DFT results

r2SCAN+rVV10 run on Fe2Co2Ni in I4mm finished: density of states within about 0.2 eV of the Fermi level = 0.811 states/eV per atom, spin polarisation near the Fermi level = -68.88 %, largest spin moment on one atom = 2.908 μB
r2SCAN+rVV10 run on RaAl₂Te₄ in I422, radium-site yttrium, 1 in 4 (remark: doubtful) finished: substitution energy = 2.5 eV